First-principles data

Compound; Symmetry; System; Theory; Result
tetragonal CaSc2In9; P4/mmm, no. 123; neutral Ca on the Sc site, cell size N_atoms = 24; HISS; density of electronic states g(E) within roughly 0.4 eV on either side of the Fermi level 0.380 states/eV per atom
monoclinic MoGe2O6; C2/c, no. 15; (001) facet, film thickness 7.9 Å; DFT-PBEsol; E_surf 0.46 J/m^2